* Al-site Zn near the a-Al<sub>2</sub>O<sub>3</sub>/a-In<sub>3</sub>GaZn<sub>2</sub>O<sub>8</sub> interface, within a-Al<sub>2</sub>O<sub>3</sub>, 1.3 Å beyond interface 1, first shell of 4 O: r2SCAN (remark: one site in one model; shallow levels aren't counted) stable charge state q at E<sub>F</sub> = E<sub>V</sub> (amorphous In<sub>3</sub>GaZn<sub>2</sub>O<sub>8</sub>) 0.00 e, stable charge state with the Fermi level at the conduction band minimum of a-In<sub>3</sub>GaZn<sub>2</sub>O<sub>8</sub> -1 e
* interstitial Cl near the interface of amorphous HfO2 on amorphous In3GaZn2O8, 0.3 Å into the amorphous In3GaZn2O8 from interface 2, bonded to 1 O + 1 Zn at charge +1, bonded to 2 Hf + 1 Zn at charge -1: TASK (remark: one site in one model; shallow levels aren't counted; includes a wider rearrangement of the stack; the defect moves or rebonds away from this site) stable charge state q at E<sub>F</sub> = E<sub>V</sub> (amorphous In<sub>3</sub>GaZn<sub>2</sub>O<sub>8</sub>) 1 e, stable charge state with the Fermi level at the conduction band minimum of a-In<sub>3</sub>GaZn<sub>2</sub>O<sub>8</sub> -1 e